Task: estimate the HSE06 hybrid DFT result for InPtZr [P-62m, #189] (remark: without LO-TO splitting).
Answer: highest zone-center phonon frequency 212 cm⁻¹

Q: What does DFT (PBEsol) give for Sn6STe5 [P-3m1] (at 4 GPa) (remark: without LO-TO splitting)?
A: The highest zone-center phonon frequency is 200 cm⁻¹.

Task: estimate the r2SCAN+rVV10 result for CdSeSnTe [Pmn21, #31] (on the lattice of SnGeSeTe) (remark: without LO-TO splitting).
Answer: highest zone-center phonon frequency 206 cm⁻¹

Q: What does HSE06 hybrid DFT give for CaLu2AlO [P4/mmm] (remark: without LO-TO splitting)?
A: The highest zone-center phonon frequency is 414 cm⁻¹.

Q: What does MACE-MPA-0 (machine-learned potential) give for AgPPd [F-43m, #216] (remark: without LO-TO splitting)?
A: The highest zone-center phonon frequency is 180 cm⁻¹.

Task: estimate the PET-OMat-S (machine-learned potential) result for AlIrMgZr [F-43m, #216] (remark: without LO-TO splitting).
Answer: highest zone-center phonon frequency 323 cm⁻¹

Q: What does optPBE-vdW give for Ga2NAs [P-4m2] (remark: without LO-TO splitting)?
A: The highest zone-center phonon frequency is 483 cm⁻¹.

Q: What does PBEsol0+SOC give for LiNbO6Sc2 [R3, #146] (+3% biaxial strain in the (0001) plane) (remark: without LO-TO splitting)?
A: The highest zone-center phonon frequency is 735 cm⁻¹.

Q: What does HSE06 hybrid DFT give for ordered Zn0.25Hg0.75S [I-42m, #121] (remark: without LO-TO splitting)?
A: The highest zone-center phonon frequency is 295 cm⁻¹.

Q: What does r2SCAN meta-GGA give for ordered In0.2Ga0.8As0.8P0.2 [Imm2, #44] (remark: without LO-TO splitting)?
A: The highest zone-center phonon frequency is 349 cm⁻¹.

Q: What does r2SCAN+D3(BJ) give for H4Sn [C2/c, #15] (at 2 GPa) (remark: without LO-TO splitting)?
A: The highest zone-center phonon frequency is 1970 cm⁻¹.

Q: What does PET-OMat-S (machine-learned potential) give for ordered ZnS0.6Te0.4 [C2, #5] (+3% uniaxial strain along [010]) (remark: without LO-TO splitting)?
A: The highest zone-center phonon frequency is 287 cm⁻¹.